Simulation summary

DFT-LDA gives BeTaB (P-6m2, No. 187) a depth of absorption at 30.4 nm by TDDFT of 9.0 nm, a depth of absorption at 58.4 nm by TDDFT of 8.8 nm, a reflectance at 30.4 nm by TDDFT of 1.88 % and a reflectance at 58.4 nm by TDDFT of 39.8 %.
r²SCAN, of the electrons alone, at long wavelengths predicts that LiB6C (Amm2, No. 38) has a refractive index of 2.664 and a birefringence of 0.468.
HSE06 hybrid DFT gives lithium tetrafluoroaurate (LiAuF4) (C2/c, No. 15) a calculated band gap of 4.34 eV.
r2SCAN meta-GGA predicts that NaMgBi (P-62m) has a net magnetic moment of 0.00 μB per atom.
r²SCAN+rVV10 gives WTe (P63/m, No. 176) a density of 9.48 g/cm³, an energy above competing phases of 55 meV/atom, a cohesive energy of 5.48 eV/atom and a states at Fermi level of 0.55 per eV per atom.
r2SCAN meta-GGA gives InNbZr2 (P4/mmm, No. 123) a net magnetic moment of 0.00 μB per atom.
r²SCAN+D4 predicts that gallium(I) tetrachloroaluminate (GaAlCl4) (Pnna, No. 52) has a formation energy of -1.52 eV per atom.
phonons alone in PBEsol, with the spins held in order, at 300 K gives L10 FeNi (P4/mmm) a phonon-limited mean free path of electrons at 300 K of 47.9 nm and a phonon-limited resistivity at 300 K of 2.68 μΩ cm. Measurements on FeNi (Fm-3m) find a resistivity of 45 μΩ cm (nominal composition, typical value).
the Bethe-Salpeter equation (on r²SCAN's bands) gives K2BrCl (R-3m) a total oscillator strength of the first bright exciton of 3.80 per nm³, a height of the lowest singlet exciton above the lowest triplet of 156.6 meV, a best-polarised oscillator strength of the first bright exciton of 5.7 per nm³, a binding energy of the lowest singlet exciton by the Bethe-Salpeter equation of 1.028 eV, a height of the first bright exciton above the lowest singlet of 0.000 meV and a separation of the lowest singlet from the first that isn't dark of 0.000 meV.
r2SCAN meta-GGA gives Ni3Pb2S2 (R-3m) a spin polarisation of the current, negative for the minority spin of 0.0 %, a lowest plasma frequency of any direction of 1.91 eV, a highest plasma frequency of any direction of 2.11 eV, a resistivity times mean free path of 34.4 10⁻¹⁶ Ω m², a resistivity times mean free path, along the best axis of 31.7 10⁻¹⁶ Ω m² and a resistivity times mean free path, along the worst axis of 41.6 10⁻¹⁶ Ω m².
r2SCAN meta-GGA gives Bi2MgSr (I4/mmm, No. 139) a formation energy of -0.72 eV per atom.
HSE06 hybrid DFT predicts that germanium dioxide (GeO2) (P-31m, No. 162) has a net magnetic moment of 0.00 μB per atom.
r²SCAN+rVV10 gives K2Rb2CsF5 (Immm, No. 71) a density of 3.70 g/cm³, an energy above competing phases of 23 meV/atom and a cohesive energy of 3.79 eV/atom.
r2SCAN meta-GGA predicts that In2Au2La (I4/mmm, No. 139) has a formation energy of -0.70 eV per atom.
Boltzmann equation in PET-MAD, on a structure that the potential relaxed and DFT didn't gives Bi3Mg3NaRb2 (P-6, No. 174) (temperature: 300) a share of the lattice thermal conductivity that is tunnelling between modes at 300 K by the Boltzmann equation in a learned potential of 13 %, a share of the heat-carrying phonons' scattering that is by four-phonon collisions at 300 K by the Boltzmann equation in a learned potential of 8 %, a free path beyond which half of the heat is carried at 300 K by the Boltzmann equation in a learned potential of 24.1 nm, a lattice thermal conductivity along a at 300 K by the Boltzmann equation in a learned potential of 0.53 W/(m K), a lattice thermal conductivity along b at 300 K by the Boltzmann equation in a learned potential of 0.53 W/(m K) and a lattice thermal conductivity along c at 300 K by the Boltzmann equation in a learned potential of 1.75 W/(m K).
DFT (PBEsol) gives BiSbO3 (P41, No. 76) a net magnetic moment of 0.00 μB per atom.
r2SCAN meta-GGA gives MgHfB4 (P6/mmm) a density of 6.93 g/cm³, an energy above competing phases of 29 meV/atom, a cohesive energy of 6.07 eV/atom and a states at Fermi level of 0.11 per eV per atom.
DFT (PBE) gives tetragonal Bi2Pd a net magnetic moment of 0.00 μB per atom.
HSE06 hybrid DFT predicts that AcAlO3 (Pm-3m) has a calculated least direct gap of 5.60 eV, a density of 8.79 g/cm³ and an energy above competing phases of -96 meV/atom.
r²SCAN, from the optical spectrum predicts that Ga2MgLi (I4/mmm, No. 139) has a plasma energy of the free electrons of 8.89 eV.
r2SCAN meta-GGA gives AlYF6 (R-3, No. 148) a formation energy of -4.14 eV per atom.
r2SCAN meta-GGA gives NbInS2 (P63/mmc, No. 194) a density of 5.38 g/cm³, an energy above competing phases of 5 meV/atom and a states at Fermi level of 0.42 per eV per atom.
a calculation of effective masses (r²SCAN on HSE06's structure, without spin-orbit coupling) gives NbKS2 (P63/mmc, No. 194) a mean hole mass of 0.54 mₑ, a density-of-states mass of the electrons of 3.84 mₑ, an electron mass in the lightest direction of 0.59 mₑ, an electron mass in the heaviest direction of 1.21 mₑ, an electrons' distance to the next band at their edge of 0.54 eV and a density-of-states mass of the holes of 0.54 mₑ.
r2SCAN meta-GGA predicts that PbYO2Cl (I4mm) has a formation energy of -2.54 eV per atom.